DFT results

crystal & symmetry & theory & lowest direct quasiparticle bandgap at the evGW₀ level [eV] & observed \\
\hline
ZnH$_4$As$_2$O$_8$ & I$\bar{4}$2d, no. 122 & evGW0 from r2SCAN & 7.75 & - \\
Zn$_2$GeO$_4$ & I$\bar{4}$2d, no. 122 & evGW0 from r2SCAN & 5.10 & Zn2GeO4 (R-3): band gap 4.9 eV (300 K) \\
In$_3$GaN$_4$ & I$\bar{4}$2m, no. 121 & evGW0 from r2SCAN & 0.74 & - \\
In$_2$SeS$_2$ & R3m, no. 160 & evGW0 from r2SCAN & 1.64 & - \\
Cs2LiGe3As & P213 & evGW0 from r2SCAN & 2.90 & - \\
Ca3HfP2Se2 & Cmmm & evGW0 from r2SCAN & 0.87 & - \\
Ca$_2$BeZn$_3$P$_4$ & P2$_1$/m, no. 11 & evGW0 from r2SCAN & 1.86 & - \\
Ba$_4$Sr(O$_2$)$_5$ & I4/m, no. 87 & evGW0 from r2SCAN & 5.27 & - \\
MoTeF$_{10}$ & P2$_1$, no. 4 & evGW0 from r2SCAN & 6.40 & - \\
SrCaBe$_2$O$_4$ & Pc, no. 7 & evGW0 from r2SCAN & 7.83 & - \\
AlSeF$_7$ & P$\bar{1}$, no. 2 & evGW0 from r2SCAN & 10.33 & - \\